DFT results

β-Si3N4, C-for-Si substitution adjacent to a C-for-Si substitution, charge -1, spin 1/2, about C1 symmetry, nucleus: N with 1 C at 1.47 Å and 2 Si at 1.76 to 1.78 Å, 1.47 Å from the atom with the most spin by PBEsol on HSE06 geometries (remark: this charge is never the stable one) → isotropic ¹⁴N hyperfine coupling a -2.17 MHz, axial ¹⁴N hyperfine coupling b (A∥ = a + 2b) 2.39 MHz, quadrupole coupling eQVzz/h of ¹⁴N -3.64 MHz, net spin on the atom (in its Voronoi cell) 0.049 electrons